DFT results

[HfF6]²⁻(aq), octahedral structure, 2S + 1 = 1 by B3LYP-D4/C-PCM with 12 explicit outer waters => average Hf–F bond length 2.033 Å, number of solute–outer water hydrogen bonds with the solute as donor 0.00, number of hydrogen bonds accepted from outer-sphere water molecules 8
reaction C2H2* → 2 CH* on Mo/Si-terminated tetragonal MoSi2(110) by r2SCAN+rVV10//rev-vdW-DF2 (remark: the same calculation in rev-vdW-DF2 missed its lab check) => E_a from the adsorbed reactant 1.69 eV, E_TS relative to the gas-phase reactant -1.65 eV
bond-scission step acac(ad) → CH3C(O)CHC(CH2)O(ad) + H(ad) on the Mo(111) facet, acac: acetylacetonate by harmonic transition-state theory on optB88-vdW//rev-vdW-DF2 (remark: the same calculation in rev-vdW-DF2 missed its lab check on barriers) => base-10 logarithm of the forward reaction rate constant in s⁻¹ at 200 °C 9.4, base-10 logarithm of the forward reaction rate constant in s⁻¹ at 300 °C 10.0, base-10 logarithm of the forward reaction rate constant in s⁻¹ at 400 °C 10.3, base-10 logarithm of the per-site reverse rate constant in s⁻¹ at 300 °C and unit coverages 5.5
the aqueous equilibrium [Ru(H2O)6]³⁺ + C2H3O3⁻ ⇌ [Ru(C2H3O3)(H2O)4]²⁺ + 2 H2O, ligand, in any protonation state: glycolate by r2SCAN-D4/SMD//B3LYP-D4 with 12 explicit outer waters (remark: the same calculation in ωB97M-V/SMD missed its lab check; the method's mean absolute error on like measurements is 1.9 log units) => log K for binding at 25 °C 6.5
V_O with added H near the a-Al2O3/a-InGaZnO4 interface, within non-crystalline Al2O3, 5.1 Å from interface no. 2 by DFT-HSE06 (remark: one site in one model; not checked against measurements) => energy required to remove the H atom to a free neutral atom at fixed defect charge +1 3.56 eV
surface reaction CH2CHCH2* + O* ⟶ CH2CCH2* + OH* on the Ir(111) slab by r2SCAN+rVV10//rev-vdW-DF2 (remark: not checked against measurements) => reaction energy at infinite separation of the adsorbed species 0.18 eV
non-crystalline Al2O3 with 7.2 surface OH groups per square nanometer, Mo(CO)6 adsorbed on a full inhibitor layer of HCOOH (bound by HCOOH + OH* → CHO2* + H2O; 4.5 per nm²), 1.11 nm² periodic slab model by r2SCAN+rVV10 (remark: one patch of a glass that a learned potential made; the slab has a lower form) => smallest separation between an O atom of the molecule and an C atom of an inhibitor 2.89 Å, height of the precursor Mo atom above the topmost heavy atom of the undisturbed layer 1.1 Å, total Bader charge of the adsorbed molecule -0.02 e
substitutional nitrogen impurity (N_O) in low-density (5.53 g cm⁻³) amorphous InGaZnO4, first shell of the O site before the defect is introduced: Zn at 1.96 Å, In at 2.05 and 2.07 Å by HSE06 (relaxed in HSE06) (remark: a learned potential made the glass; not checked against measurements, and a related check on crystals missed; the RPA puts such levels lower in energy; one site in one model; includes a lasting rearrangement of the glass) => transition level (−/+) below E_c 1.09 eV
pristine W(110), reaction Hf(OiPr)4 → C12H27HfO4* + H* (by C-H scission; Hf(OiPr)4 = tetraisopropoxohafnium) at a full inhibitor layer of bis(dimethylamino)dimethylsilane (bound by SiMe2(NMe2)2 → SiC4H12N* + C2H6N*; 1.3 per nm²), 1.48 nm² supercell, gas pressure 10 Pa by transition-state theory on optB88-vdW//r2SCAN+rVV10 (remark: not checked against measurements; an unconfirmed saddle; the inhibitors move aside, over an unknown barrier; with estimated vibrations) => Arrhenius activation energy at 250 °C, relative to the adsorbed state 1.32 eV, log10 of the forward rate constant from the adsorbed state (s⁻¹) at 250 °C -3.1, log10 of the reverse rate constant in s⁻¹ at 250 °C 4.2, log10 of the reaction probability at 250 °C -12.4
FSG (SiOF) with 7 at.% F (modeled as Si36F8O68), one He atom, at the TS, bottleneck of one cell, ring = 7 Si + 7 O, d(bottleneck center–nearest atom) = 2.1 Å in the unperturbed host, guest–host d_min = 2.37 Å for He···O by r2SCAN+rVV10 (remark: the glass is a bond-switching model) => rigid-host harmonic ω_max of the guest 410 cm^-1, 2nd highest harmonic frequency of the guest (host atoms fixed) 180 cm^-1
monoclinic hafnia in P21/c, #14, vanadium-on-Hf substitution, defect charge of +1 by DFT-r2SCAN => minimum vanadium–oxygen separation r_min 1.77 Å, radial force constant of the shortest V–O pair 14.8 eV/Å², V–O distance to the 2nd nearest O atom 1.81 Å, bond-stretching force constant between vanadium and its 2nd closest oxygen atom 9.0 eV/Å², d(V–O) for the 3rd nearest O atom 1.98 Å, V–O stretching force constant for the 3rd nearest O atom 2.4 eV/Å²
reaction TiCp(NH)* → Ti(NH)* + (Cp)* on N/Ti-terminated TiN(100) by RPBE//rev-vdW-DF2 => E_a from the adsorbed reactant 2.44 eV
amorphous Si3N4, surface groups: 4.3 NH2/nm² + 4.3 NH/nm², tricarbonyl(trimethylenemethane)ruthenium adsorbed on a full inhibitor layer of dichlorodimethylsilane (bound by SiMe2Cl2 + H* → SiC2H6Cl* + HCl; 2.6 per nm²), less one molecule per cell,, 1.16 nm² supercell, gas pressure 10 Pa by transition-state theory on r2SCAN+rVV10 (remark: not checked against measurements; one patch of a glass that a learned potential made; the slab has a lower form; with estimated vibrations) => log10(θ) at adsorption-desorption equilibrium for the intact molecule, 250 °C, reactions ignored -8.7
wz-GaN with a cation-site Sc concentration of 25%, (0001) layer biaxially strained by +2%, one Ga36Sc12N48 quasirandom cell, no configurational averaging by DFT-r2SCAN (remark: the same calculation in r2SCAN+rVV10 missed its lab check) => basal-plane high-frequency permittivity ε_∞,11, 3 ∥ c 5.78, ε_∞,∥ 5.88
amorphous SiO2 surface carrying 4.1 × 10¹⁴ OH/cm², band of the Si-O stretch of OH bonded to Si (mixed with the bend of OH bonded to Si; motion of the slab's own bonds; the higher in wavenumber of 2 such; one mode per cell) at the reacting site after the step O-H* + O-HfCl3* → (O)2HfCl2* + HCl (earlier: HfCl4 binds at O-H and loses Cl as HCl), slab model with a cell area of 1.5 nm² by r2SCAN+rVV10 (remark: not checked against measurements; one small patch, and a learned potential made the glass; the product may have lower forms) => infrared band strength per cell for out-of-plane polarisation 35 km/mol
isolated neutral Ru–Lu diatomic system, state: lowest found, energy reference: free atoms by scalar-relativistic Hartree-Fock (remark: not checked against measurements) => interaction energy at a separation of 0.35 Å 10422.5 eV, interaction energy at a separation of 0.4 Å 7122.3 eV, interaction energy at a separation of 0.45 Å 4975.7 eV, interaction energy at a separation of 0.5 Å 3483.9 eV, interaction energy at a separation of 0.6 Å 1825.7 eV, interaction energy at a separation of 0.7 Å 1032.0 eV